Calculated properties

* an O vacancy near the interface of amorphous HfO2 on amorphous InGa3Zn2O8, 0.2 Å into the amorphous HfO2 from interface 1: HISS (remark: one site in one model; shallow levels aren't counted; includes a wider rearrangement of the stack; a lower structure may be missing) stable charge across the gap of amorphous InGa3Zn2O8 2 e